When an O atom (bonded to 2 Ga and 1 Zn at 1.82 to 2.00 Å) in amorphous InGaZnO$_4$ (a-InGaZnO$_4$) (defect-free, melt-quenched sample 2) is calculated with LAK on r2SCAN geometries (remark: such values missed their lab check; a learned potential made the glass), the ¹⁷O quadrupole coupling constant (C_Q) is 4.01 MHz.